DFT results

HISS gives a (100)-cut slab of CaNi$_{2}$Ga$_{2}$ (about 8 Å thick) an E$_{vac}$ − E$_{F}$ of 3.91 eV.
DFT-HSE06 gives a Ti$_{6}$VRh$_{5}$(010) slab (Cmmm) (19.3 Å film) an E$_{vac}$ − E$_{F}$ of 4.45 eV.
DFT-PBEsol predicts that a L12 Fe$_{3}$Ni(111) slab (4.0 Å film) has an E$_{vac}$ − E$_{F}$ of 4.96 eV.
DFT-r2SCAN gives a Tb$_{2}$Mo$_{3}$Si$_{4}$(010) slab (P2$_{1}$/c) (3.4 Å film) an E$_{vac}$ − E$_{F}$ of 3.29 eV.
HSEsol gives a Zr$_{2}$V$_{3}$Pt(10$\bar{1}$0) slab (P6$_{3}$/mmc) (13.2 Å film) an E$_{vac}$ − E$_{F}$ of 3.57 eV.
DFT-r2SCAN predicts that a SrMg$_{5}$In$_{2}$(010) slab (Immm) (13.0 Å film) has an E$_{vac}$ − E$_{F}$ of 3.51 eV.
DFT-PBEsol gives a TiBi$_{2}$(101) slab (I4/mcm) (6.7 Å film) an E$_{vac}$ − E$_{F}$ of 4.19 eV.
DFT-PBEsol gives a L12 Ni$_{3}$Ge(111) slab (6.1 Å film) an E$_{vac}$ − E$_{F}$ of 4.93 eV.
AM05 predicts that the (110) surface of Ag2Cu3Al8 (Cmmm) (6.8 Å film) has an E$_{vac}$ − E$_{F}$ of 4.17 eV.
DFT-r2SCAN gives a Hf$_{3}$NbCN$_{2}$(010) slab (Imm2) (11.3 Å film) an E$_{vac}$ − E$_{F}$ of 3.13 eV.
DFT-PBEsol predicts that a Co$_{2}$NiCu(11$\bar{2}$0) slab (R3m) (4.9 Å film) has an E$_{vac}$ − E$_{F}$ of 4.54 eV.
SOGGA gives a (110)-cut slab of Zr$_{3}$Fe$_{2}$Cu (about 9 Å thick, with Au for the outermost Cu) an E$_{vac}$ − E$_{F}$ of 4.05 eV.
r2SCAN+D3(BJ)-ATM predicts that a Sc$_{5}$Ru$_{4}$In(110) slab (P4/mmm) (6.8 Å film) has an E$_{vac}$ − E$_{F}$ of 4.20 eV.
DFT-r2SCAN predicts that a LaIr$_{2}$GeSi(100) slab (I4mm) (16.5 Å film) has an E$_{vac}$ − E$_{F}$ of 4.17 eV.
rev-vdW-DF2 gives a sheet of TaWS3Se (Pm) (2 layers) (remark: doubtful) an E$_{vac}$ − E$_{F}$ of 5.70 eV.
DFT-HSE06 gives the (10-10) surface of ScPd2Sn (P63/mmc) (7.7 Å film) an E$_{vac}$ − E$_{F}$ of 3.87 eV.
rSCAN predicts that a chromium diarsenide(010) slab (Cmc2$_{1}$) (22.7 Å film) has an E$_{vac}$ − E$_{F}$ of 5.00 eV.
DFT-r2SCAN gives a Fe$_{4}$Pd$_{4}$Ni$_{5}$(100) slab (I4/m) (9.4 Å film) an E$_{vac}$ − E$_{F}$ of 4.50 eV.
GAM gives the (11-20) surface of La2RhPtP2 (P-6m2) (6.2 Å film) an E$_{vac}$ − E$_{F}$ of 3.45 eV.
DFT-PBEsol predicts that the (100) surface of LaYbO3 (Pnma) (12.0 Å film) has an E$_{vac}$ − E$_{F}$ of 4.72 eV.
DFT-PBEsol gives a (010)-cut slab of CdNiF$_{4}$ (about 10 Å thick ({110} on the underlying tetragonal axes), with H for the outermost F) an E$_{vac}$ − E$_{F}$ of 4.70 eV.
DFT-PBEsol predicts that an α′-Ag$_{3}$In(111) slab (9.6 Å film) has an E$_{vac}$ − E$_{F}$ of 4.56 eV.
PBEsol+D3 predicts that a freestanding sheet of Cu$_{2}$Sb$_{2}$S$_{5}$ (C2/m) (2 layers) has an E$_{vac}$ − E$_{F}$ of 5.82 eV.
DFT-HSE06 gives a La$_{3}$Pt$_{2}$CuIn$_{3}$(10$\bar{1}$0) slab (P$\bar{6}$2m) (20.0 Å film) an E$_{vac}$ − E$_{F}$ of 2.75 eV.